{"formula": "wurtz-stannite Ag₂CdSiS₄", "xc": "r²SCAN", "C11 [GPa]": 78.4, "C12 [GPa]": 49.2, "C13 [GPa]": 41.4, "C22 [GPa]": 83.0, "C23 [GPa]": 52.5, "C33 [GPa]": 104}
{"formula": "GaV₂O₄", "sg": "I4₁/amd", "xc": "r2SCAN+U", "C11 [GPa]": 335, "C12 [GPa]": 133, "C13 [GPa]": 150, "C33 [GPa]": 320, "C44 [GPa]": 55.6, "C66 [GPa]": 69.6}